Formula; Case; Functional; Remark; Result
Ru on Hf's site in a stack of amorphous HfO2 between Ru(0001) electrodes; in a-HfO2, 8.5 Å from the outermost atomic plane of the electrode at interface 1, coordinated by 7 O, 10.5×10¹³ cm⁻²; LAK; "one site in one model; includes a wider rearrangement of the stack; far spins add noise; not checked against measurements"; defect formation energy with E_F at the electrode Fermi level, relative to bulk hcp Ru and hcp Hf 7.40 eV
Y-for-Hf substitution in a monoclinic HfO2(010) stack with TiN(001) electrodes on both sides and 7.5 extra O per nm²; site in the monoclinic-phase HfO2 film with 7 O bonds, 3.1 Å from the electrode's outermost plane at interface 1, 9.4×10¹³ cm⁻²; DFT (PBEsol); "one site in one model; includes a wider rearrangement of the stack; not checked against measurements"; defect formation energy with E_F at the electrode Fermi level, relative to bulk hcp Y and hcp Hf 0.58 eV